Calculations on As_N in AlN (defect charge +1, electron spin 1/2, point symmetry close to C_3v) with HSE06 hybrid DFT yield a total net spin on aluminum atoms of 0.15 electrons, a total net spin on arsenic atoms of 0.50 electrons and a total net spin on nitrogen atoms of 0.36 electrons.
Calculations on the Hᵢ-Hᵢ associate in alpha-Al₂O₃ (q = +1, S = 1/2, approximately C1 symmetry) with DD-PBE0 on HSE06 geometries (remark: this charge is never the stable one) yield a total net spin on aluminum atoms of 0.01 electrons, a total net spin on hydrogen atoms of 0.57 electrons and a total net spin on oxygen atoms of 0.42 electrons.